| formula | symmetry | system | theory | remark | result |
|---|---|---|---|---|---|
| beta-Ga2O3 | C2/m, monoclinic | Ca at the Ga position, on the Ga site with 6 O neighbours at a mean 2.00 Å, net spin 2 μB at charge +1 and 1 μB at charge 0, in a metastable form at charge 0 | hybrid DFT (HSE06) | from an extrapolated curve; such values missed their lab check | relaxation energy (charge +1, from the geometry of charge 0) 0.92 eV; Huang Rhys factor (charge +1, from the geometry of charge 0) 25 |
| monoclinic HfO2 | P21/c | C on O's site next to Sn on Hf's site, on the O site with 3 Hf neighbours at a mean 2.08 Å, net spin 1 μB at charge +3 and 0 μB at charge +2 | HISS | it has rearranged away from the named sites; one charge is never the lowest (negative U); such values missed their lab check | relaxation energy (charge +3, from the geometry of charge +2) 1.29 eV; Huang Rhys factor (charge +3, from the geometry of charge +2) 32; effective phonon energy (charge +3, along the +3/+2 configuration coordinate) 36 meV; relaxation energy (charge +2, from the geometry of charge +3) 1.55 eV; Huang Rhys factor (charge +2, from the geometry of charge +3) 34; effective phonon energy (charge +2, along the +3/+2 configuration coordinate) 42 meV |
| diamond cubic Si | Fd-3m | Al on Si's site next to interstitial C, net spin 0 μB at charge +1 and 1 μB at charge 0, in a metastable form at charge +1 | DFT (r2SCAN) | the same atoms are lower as another defect; one charge would lose its carrier to a band; such values missed their lab check | relaxation energy (charge +1, from the geometry of charge 0) 0.04 eV; Huang Rhys factor (charge +1, from the geometry of charge 0) 2.3; effective phonon energy (charge +1, along the +1/0 configuration coordinate) 19 meV; relaxation energy (charge 0, from the geometry of charge +1) 0.05 eV; Huang Rhys factor (charge 0, from the geometry of charge +1) 2.6; effective phonon energy (charge 0, along the +1/0 configuration coordinate) 21 meV |
| monoclinic ZrO2 | - | C at the O position, on the O site with 3 Zr neighbours at a mean 2.09 Å, net spin 1 μB at charge +5 and 0 μB at charge +4, in a metastable form at charge +5 | HISS | it has rearranged away from the named sites; one charge is never the lowest (negative U); such values missed their lab check | relaxation energy (charge +5, from the geometry of charge +4) 2.40 eV; relaxation energy (charge +4, from the geometry of charge +5) 1.85 eV |
| alpha-Al2O3 | - | interstitial Al, net spin 1 μB at charge 0 and 0 μB at charge -1, in a metastable form at charge -1 | DFT (r2SCAN) | such values missed their lab check | relaxation energy (charge 0, from the geometry of charge -1) 1.46 eV; Huang Rhys factor (charge 0, from the geometry of charge -1) 28; effective phonon energy (charge 0, along the 0/-1 configuration coordinate) 43 meV; effective phonon energy (charge -1, along the 0/-1 configuration coordinate) 46 meV |
| ZrHfO4 | Pc, monoclinic | O vacancy next to Y at the Zr position, on the O site with 1 Hf + 2 Zr neighbours at a mean 2.11 Å, net spin 0 μB at charge -1 and 1 μB at charge -2, in a metastable form at charge -1 | DFT (r2SCAN) | one charge is never the lowest (negative U); the pair isn't bound at some charges; such values missed their lab check | relaxation energy (charge -1, from the geometry of charge -2) 0.80 eV; Huang Rhys factor (charge -1, from the geometry of charge -2) 21; effective phonon energy (charge -1, along the -1/-2 configuration coordinate) 30 meV; effective phonon energy (charge -2, along the -1/-2 configuration coordinate) 27 meV |
| C | Fd-3m | B on C's site next to a vacancy of C, net spin 2 μB at charge -1 and 1 μB at charge -2 | hybrid DFT (HSE06) | the pair isn't bound at some charges; such values missed their lab check | relaxation energy (charge -1, from the geometry of charge -2) 0.19 eV; Huang Rhys factor (charge -1, from the geometry of charge -2) 2.9; effective phonon energy (charge -1, along the -1/-2 configuration coordinate) 66 meV; relaxation energy (charge -2, from the geometry of charge -1) 0.16 eV; Huang Rhys factor (charge -2, from the geometry of charge -1) 2.7; effective phonon energy (charge -2, along the -1/-2 configuration coordinate) 60 meV |
| GaN | - | N vacancy next to P at the N position, net spin 1 μB at charge 0 and 0 μB at charge -1 | hybrid DFT (HSE06) | such values missed their lab check | relaxation energy (charge 0, from the geometry of charge -1) 0.70 eV; Huang Rhys factor (charge 0, from the geometry of charge -1) 23; effective phonon energy (charge 0, along the 0/-1 configuration coordinate) 26 meV; relaxation energy (charge -1, from the geometry of charge 0) 0.69 eV; Huang Rhys factor (charge -1, from the geometry of charge 0) 21; effective phonon energy (charge -1, along the 0/-1 configuration coordinate) 29 meV |
| 4H-SiC | - | F at the C position next to C on the Si site, on the hexagonal site of Si and the quasi-cubic site of C, net spin 0 μB at charge +3 and 1 μB at charge +2, in a metastable form at charge +3 | DFT (r2SCAN) | such values missed their lab check | relaxation energy (charge +3, from the geometry of charge +2) 0.34 eV; Huang Rhys factor (charge +3, from the geometry of charge +2) 4.0; effective phonon energy (charge +3, along the +3/+2 configuration coordinate) 76 meV; relaxation energy (charge +2, from the geometry of charge +3) 0.32 eV; Huang Rhys factor (charge +2, from the geometry of charge +3) 3.9; effective phonon energy (charge +2, along the +3/+2 configuration coordinate) 73 meV |
| C-type Y2O3 | - | Ge at the Y position, on the Y site with 6 O neighbours at a mean 2.28 Å, net spin 0 μB at charge +1 and 1 μB at charge 0 | DD-r2SCAN | one charge is never the lowest (negative U); from an extrapolated curve; such values missed their lab check | relaxation energy (charge 0, from the geometry of charge +1) 2.04 eV |
| tetragonal rutile SnO2 | - | C at the O position, net spin 1 μB at charge +3 and 0 μB at charge +2 | DFT (r2SCAN) | it has rearranged away from the named sites; the same atoms are lower as another defect; such values missed their lab check | relaxation energy (charge +3, from the geometry of charge +2) 1.95 eV |
| Ge | - | P–vacancy pair, net spin 1 μB at charge 0 and 0 μB at charge -1 | hybrid DFT (HSE06) | the spin is unsure; depends on the cell's size; such values missed their lab check | relaxation energy (charge 0, from the geometry of charge -1) 0.09 eV; Huang Rhys factor (charge 0, from the geometry of charge -1) 8.0; effective phonon energy (charge 0, along the 0/-1 configuration coordinate) 11 meV; relaxation energy (charge -1, from the geometry of charge 0) 0.14 eV; Huang Rhys factor (charge -1, from the geometry of charge 0) 11; effective phonon energy (charge -1, along the 0/-1 configuration coordinate) 13 meV |
| ZnO | - | As at the O position, net spin 1 μB at charge 0 and 0 μB at charge -1 | DFT (r2SCAN) | such values missed their lab check | relaxation energy (charge 0, from the geometry of charge -1) 0.51 eV; Huang Rhys factor (charge 0, from the geometry of charge -1) 17; effective phonon energy (charge 0, along the 0/-1 configuration coordinate) 21 meV; relaxation energy (charge -1, from the geometry of charge 0) 0.53 eV; Huang Rhys factor (charge -1, from the geometry of charge 0) 18; effective phonon energy (charge -1, along the 0/-1 configuration coordinate) 22 meV |
| AlN | - | Re at the Al position, net spin 2 μB at charge +2 and 1 μB at charge +1 | hybrid DFT (HSE06) | such values missed their lab check | relaxation energy (charge +2, from the geometry of charge +1) 0.73 eV; Huang Rhys factor (charge +2, from the geometry of charge +1) 20; effective phonon energy (charge +2, along the +2/+1 configuration coordinate) 29 meV; relaxation energy (charge +1, from the geometry of charge +2) 0.74 eV; Huang Rhys factor (charge +1, from the geometry of charge +2) 20; effective phonon energy (charge +1, along the +2/+1 configuration coordinate) 30 meV |
| beta-Si3N4 | - | N vacancy next to C at the N position, on the N site with 3 Si neighbours at a mean 1.73 Å and the N site with 3 Si neighbours at a mean 1.74 Å, net spin 1 μB at charge +1 and 0 μB at charge 0, in a metastable form at charge +1 | DFT (r2SCAN) | one charge is never the lowest (negative U); from an extrapolated curve; such values missed their lab check | relaxation energy (charge +1, from the geometry of charge 0) 0.78 eV; Huang Rhys factor (charge +1, from the geometry of charge 0) 23 |
| rutile GeO2 | - | Ir at the Ge position, net spin 1 μB at charge 0 and 0 μB at charge -1 | HISS | such values missed their lab check | relaxation energy (charge 0, from the geometry of charge -1) 0.81 eV; Huang Rhys factor (charge 0, from the geometry of charge -1) 9.9; effective phonon energy (charge 0, along the 0/-1 configuration coordinate) 78 meV; relaxation energy (charge -1, from the geometry of charge 0) 0.82 eV; Huang Rhys factor (charge -1, from the geometry of charge 0) 9.9; effective phonon energy (charge -1, along the 0/-1 configuration coordinate) 78 meV |
| GaAs | - | Ga vacancy next to Zn at the Ga position, net spin 1 μB at charge -1 and 0 μB at charge -2 | HISS | the same atoms are lower as another defect; the spin is unsure; the pair isn't bound at some charges; such values missed their lab check | relaxation energy (charge -1, from the geometry of charge -2) 0.25 eV; Huang Rhys factor (charge -1, from the geometry of charge -2) 19; effective phonon energy (charge -1, along the -1/-2 configuration coordinate) 13 meV; relaxation energy (charge -2, from the geometry of charge -1) 0.34 eV; Huang Rhys factor (charge -2, from the geometry of charge -1) 24; effective phonon energy (charge -2, along the -1/-2 configuration coordinate) 14 meV |